First-principles data

| Crystal | Space group | Case | Method | Maximum long-time d-shell magnetic moment in the paramagnetic phase [μ_B] | Highest instantaneous on-site magnetic moment of the d electrons [μ_B] |
|---|---|---|---|---|---|
| Rh2O3(II)-type Fe2O3 | Pbcn | (100) surface, 6.9 Å film | PBEsol+DMFT | 4.747 | 4.770 |